Calculated properties

Formula, Space group, System, measured, Theory, Result
thorium oxyselenide, "P4/nmm, #129", temperature: 300, -, Boltzmann equation in r2SCAN+rVV10, "average lattice thermal conductivity at room temperature (r2SCAN+rVV10) 8 W/(m K); lowest directional κL at room temperature (r2SCAN, phonon BTE) 4.87 W/(m K); κL,max/κL,min at room temperature (r2SCAN, BTE) 1.97; mean fractional phonon linewidth at room temperature from r²SCAN Boltzmann transport calculations 1.08 %; relative coherence contribution to the lattice thermal conductivity at room temperature (BTE, r2SCAN) 1.42 %"
Al3InAs4, "I-42m, #121", temperature: 300, -, Boltzmann equation in r2SCAN+rVV10, "average lattice thermal conductivity at room temperature (r2SCAN+rVV10) 27.9 W/(m K); lowest directional κL at room temperature (r2SCAN, phonon BTE) 24.90 W/(m K); κL,max/κL,min at room temperature (r2SCAN, BTE) 1.18; mean fractional phonon linewidth at room temperature from r²SCAN Boltzmann transport calculations 0.35 %; relative coherence contribution to the lattice thermal conductivity at room temperature (BTE, r2SCAN) 0.33 %"
wurtzite cadmium selenide, "P63mc, #186", temperature: 300, "thermal conductivity 9 W/(m K) (300 K, approximate)", Boltzmann equation in r2SCAN+rVV10, "average lattice thermal conductivity at room temperature (r2SCAN+rVV10) 5.2 W/(m K); lowest directional κL at room temperature (r2SCAN, phonon BTE) 5.04 W/(m K); κL,max/κL,min at room temperature (r2SCAN, BTE) 1.10; mean fractional phonon linewidth at room temperature from r²SCAN Boltzmann transport calculations 2.72 %; relative coherence contribution to the lattice thermal conductivity at room temperature (BTE, r2SCAN) 1.20 %"
W2VCsS6, "P-62m, #189", temperature: 300, -, Boltzmann equation in r2SCAN+rVV10, "average lattice thermal conductivity at room temperature (r2SCAN+rVV10) 7 W/(m K); lowest directional κL at room temperature (r2SCAN, phonon BTE) 0.91 W/(m K); κL,max/κL,min at room temperature (r2SCAN, BTE) 10.94; mean fractional phonon linewidth at room temperature from r²SCAN Boltzmann transport calculations 0.62 %; relative coherence contribution to the lattice thermal conductivity at room temperature (BTE, r2SCAN) 0.59 %"
RbTlGa2Te3, C2/m, temperature: 300, -, Boltzmann equation in r2SCAN+rVV10, "average lattice thermal conductivity at room temperature (r2SCAN+rVV10) 0.62 W/(m K); lowest directional κL at room temperature (r2SCAN, phonon BTE) 0.44 W/(m K); κL,max/κL,min at room temperature (r2SCAN, BTE) 2.08; mean fractional phonon linewidth at room temperature from r²SCAN Boltzmann transport calculations 5.08 %; relative coherence contribution to the lattice thermal conductivity at room temperature (BTE, r2SCAN) 27.54 %"
Rb2PdSnTe4, I4/mcm, temperature: 300, -, Boltzmann equation in r2SCAN+rVV10, "average lattice thermal conductivity at room temperature (r2SCAN+rVV10) 0.86 W/(m K); lowest directional κL at room temperature (r2SCAN, phonon BTE) 0.58 W/(m K); κL,max/κL,min at room temperature (r2SCAN, BTE) 2.48; mean fractional phonon linewidth at room temperature from r²SCAN Boltzmann transport calculations 2.98 %; relative coherence contribution to the lattice thermal conductivity at room temperature (BTE, r2SCAN) 12.72 %"
magnesium polonide, "F-43m, #216", temperature: 300, -, Boltzmann equation in r2SCAN+rVV10, "average lattice thermal conductivity at room temperature (r2SCAN+rVV10) 8.19 W/(m K); lowest directional κL at room temperature (r2SCAN, phonon BTE) 8.19 W/(m K); κL,max/κL,min at room temperature (r2SCAN, BTE) 1.00; mean fractional phonon linewidth at room temperature from r²SCAN Boltzmann transport calculations 2.10 %; relative coherence contribution to the lattice thermal conductivity at room temperature (BTE, r2SCAN) 1.10 %"
Ga2InN3, "Imm2, #44", temperature: 300, -, Boltzmann equation in r2SCAN+rVV10, "average lattice thermal conductivity at room temperature (r2SCAN+rVV10) 84.6 W/(m K); lowest directional κL at room temperature (r2SCAN, phonon BTE) 75.21 W/(m K); κL,max/κL,min at room temperature (r2SCAN, BTE) 1.33; mean fractional phonon linewidth at room temperature from r²SCAN Boltzmann transport calculations 0.23 %; relative coherence contribution to the lattice thermal conductivity at room temperature (BTE, r2SCAN) 0.09 %"
zirconium dichloride, "P63/mmc, #194", temperature: 300, -, Boltzmann equation in r2SCAN+D4, "average lattice thermal conductivity at room temperature (r2SCAN+rVV10) 25.4 W/(m K); lowest directional κL at room temperature (r2SCAN, phonon BTE) 1.21 W/(m K); κL,max/κL,min at room temperature (r2SCAN, BTE) 30.92; mean fractional phonon linewidth at room temperature from r²SCAN Boltzmann transport calculations 0.39 %; relative coherence contribution to the lattice thermal conductivity at room temperature (BTE, r2SCAN) 0.11 %"
BeLi2Ge, "F-43m, #216", temperature: 300, -, Boltzmann equation in r2SCAN+rVV10, "average lattice thermal conductivity at room temperature (r2SCAN+rVV10) 7.4 W/(m K); lowest directional κL at room temperature (r2SCAN, phonon BTE) 7.45 W/(m K); κL,max/κL,min at room temperature (r2SCAN, BTE) 1.00; mean fractional phonon linewidth at room temperature from r²SCAN Boltzmann transport calculations 2.02 %; relative coherence contribution to the lattice thermal conductivity at room temperature (BTE, r2SCAN) 4.24 %"
ReVS4, "Pmma, #51", temperature: 300, -, Boltzmann equation in r2SCAN+rVV10, "average lattice thermal conductivity at room temperature (r2SCAN+rVV10) 46.3 W/(m K); lowest directional κL at room temperature (r2SCAN, phonon BTE) 3.07 W/(m K); κL,max/κL,min at room temperature (r2SCAN, BTE) 26.33; mean fractional phonon linewidth at room temperature from r²SCAN Boltzmann transport calculations 0.25 %; relative coherence contribution to the lattice thermal conductivity at room temperature (BTE, r2SCAN) 0.20 %"
AlIn3As4, "P-43m, #215", temperature: 300, -, Boltzmann equation in r2SCAN+rVV10, "average lattice thermal conductivity at room temperature (r2SCAN+rVV10) 16.8 W/(m K); lowest directional κL at room temperature (r2SCAN, phonon BTE) 16.81 W/(m K); κL,max/κL,min at room temperature (r2SCAN, BTE) 1.00; mean fractional phonon linewidth at room temperature from r²SCAN Boltzmann transport calculations 0.60 %; relative coherence contribution to the lattice thermal conductivity at room temperature (BTE, r2SCAN) 1.00 %"
W2SiS6, Aem2, temperature: 300, -, Boltzmann equation in r2SCAN+rVV10, "average lattice thermal conductivity at room temperature (r2SCAN+rVV10) 14.5 W/(m K); mean fractional phonon linewidth at room temperature from r²SCAN Boltzmann transport calculations 3.26 %; relative coherence contribution to the lattice thermal conductivity at room temperature (BTE, r2SCAN) 2.62 %"
CuTlSe4, "P212121, #19", temperature: 300, -, Boltzmann equation in r2SCAN+rVV10, "average lattice thermal conductivity at room temperature (r2SCAN+rVV10) 0.27 W/(m K); lowest directional κL at room temperature (r2SCAN, phonon BTE) 0.24 W/(m K); κL,max/κL,min at room temperature (r2SCAN, BTE) 1.18; mean fractional phonon linewidth at room temperature from r²SCAN Boltzmann transport calculations 5.44 %; relative coherence contribution to the lattice thermal conductivity at room temperature (BTE, r2SCAN) 39.62 %"
Al4SnSb2Te, I-4, temperature: 300, -, Boltzmann equation in r2SCAN+rVV10, "average lattice thermal conductivity at room temperature (r2SCAN+rVV10) 26.1 W/(m K); lowest directional κL at room temperature (r2SCAN, phonon BTE) 24.04 W/(m K); κL,max/κL,min at room temperature (r2SCAN, BTE) 1.13; mean fractional phonon linewidth at room temperature from r²SCAN Boltzmann transport calculations 0.47 %; relative coherence contribution to the lattice thermal conductivity at room temperature (BTE, r2SCAN) 0.42 %"
BaGeP2, "I-42d, #122", temperature: 300, -, Boltzmann equation in r2SCAN+rVV10, "average lattice thermal conductivity at room temperature (r2SCAN+rVV10) 1.64 W/(m K); lowest directional κL at room temperature (r2SCAN, phonon BTE) 1.16 W/(m K); κL,max/κL,min at room temperature (r2SCAN, BTE) 1.62; mean fractional phonon linewidth at room temperature from r²SCAN Boltzmann transport calculations 2.70 %; relative coherence contribution to the lattice thermal conductivity at room temperature (BTE, r2SCAN) 7.78 %"